DFT results

At the r²SCAN level, Sn<sub>2</sub>GaIn<sub>6</sub> (space group C2/m, monoclinic) shows a mean Bader basin volume (In) of 26.0 Å³, a mean Bader basin volume (Ga) of 21.8 Å³ and a mean Bader basin volume (Sn) of 28.1 Å³.
According to r²SCAN, RhNi<sub>7</sub>Fe<sub>4</sub> (space group P-1, triclinic) has a mean Bader basin volume (Fe) of 10.6 Å³, a mean Bader basin volume (Ni) of 11.2 Å³ and a mean Bader basin volume (Rh) of 15.1 Å³.